Calculated properties

With LDA, we obtain for MnAu2Sn [Fm-3m] a density of states within about 0.2 eV of the Fermi level of 0.349 states/eV per atom, a mean Fermi velocity of 6.974 10⁵ m/s, a spin polarisation near the Fermi level of -30.66 % and a largest spin moment on one atom of 3.667 μB.
With PBEsol, we obtain for La2CuN3 [Immm, no. 71] (under biaxial strain of +1.2% in the (100) plane) a density of states within about 0.2 eV of the Fermi level of 0.695 states/eV per atom, a spin polarisation near the Fermi level of -17.21 %, a largest spin moment on one atom of 0.083 μB, an energy relative to the unstrained cell of 3.932 meV/atom and a mean in-plane stress, positive in tension of 3.349 GPa.